Calculated properties

## orthorhombic BeSiN2 in Pna21
HSE06 results
bulk modulus in HSE06: 240 GPa
shear modulus in HSE06: 188 GPa
Young's modulus in HSE06: 446 GPa

## Th5CdSe4 in I4/m, tetragonal
HSE06 results
bulk modulus in HSE06: 95 GPa
shear modulus in HSE06: 27 GPa
Young's modulus in HSE06: 73 GPa

## Th2Ag2N2TeSe in P4mm, tetragonal
HSE06 results
bulk modulus in HSE06: 78 GPa
shear modulus in HSE06: 42 GPa
Young's modulus in HSE06: 107 GPa

## β-Ge3N4 in P63/m
HSE06 results
bulk modulus in HSE06: 203 GPa
shear modulus in HSE06: 90 GPa
Young's modulus in HSE06: 235 GPa
experiment: bulk modulus = 218 GPa (β); Ge3N4 (γ, spinel, Fd-3m): shear modulus = 141 GPa (nanoindentation)

## C69N4 in R3, rhombohedral
HSE06+D3 results
bulk modulus in HSE06: 166 GPa
shear modulus in HSE06: 116 GPa
Young's modulus in HSE06: 283 GPa

## Zr7Ir2B10 in Cmmm
HSE06 results
bulk modulus in HSE06: 241 GPa
shear modulus in HSE06: 197 GPa
Young's modulus in HSE06: 464 GPa

## K2SiF6 in Fm-3m, cubic
HSE06 results
remark: relaxed again to a volume 10% larger than its try's
bulk modulus in HSE06: 20 GPa
shear modulus in HSE06: 10 GPa
Young's modulus in HSE06: 25 GPa